Calculated properties

Formula & Space group & Functional & Result \\
\hline
W$_{2}$Si$_{3}$O$_{12}$ & Pbcn & r²SCAN & density 4.55 g/cc; signed distance to the hull of all other phases (positive above) 61 meV/atom; cohesive energy of the solid 6.39 eV atom⁻¹ \\
PrNdW$_{2}$N$_{6}$ & R3 & r2SCANh & density 9.65 g/cc; signed distance to the hull of all other phases (positive above) 0 meV/atom \\
PbHfO3 & R-3 & r²SCAN & density 8.27 g/cc; cohesive energy of the solid 6.26 eV atom⁻¹ \\
CuBe$_{2}$BSe$_{4}$ & I$\bar{4}$2m & r²SCAN & density 4.97 g/cc; signed distance to the hull of all other phases (positive above) 26 meV/atom; cohesive energy of the solid 4.03 eV atom⁻¹ \\